DFT results

Q: What does r2SCAN+D3 give for WOF4 (P-1) (remark: D3 may have made this false)?
A: The lattice constant a is 4.985 Å, the lattice constant b is 8.556 Å, the lattice constant c is 8.578 Å, the cell angle α is 112.52 degrees, the cell angle β is 93.97 degrees and the cell angle γ is 94.15 degrees.